formula & system & method & net spin within the atom's Voronoi cell [electrons] \\
\hline
elemental silicon (Si) & pair made of an antimony substitutional and a native silicon interstitial, charge 0, spin 1/2, about Cs symmetry, nucleus: Si with 4 Si at 2.35 to 2.41 Å, 3.21 Å from the atom with the most spin, mean of 2 alike & r2SCAN on HSE06 geometries & 0.027 \\